Computed values

## monoclinic HfO2 (space group P21/c), Mg on Hf's site next to Ta on Hf's site, charge -2, spin 1/2, about C1 symmetry, nucleus: O with 1 Hf at 1.97 Å, 1 Ta at 1.99 Å and 1 Mg at 2.15 Å, 1.99 Å from the atom with the most spin
r²SCAN on HSE06 geometries results
¹⁷O quadrupole coupling constant: -1.63 MHz
∫(ρ↑ − ρ↓) dV over the atom's Voronoi cell: 0.038 electrons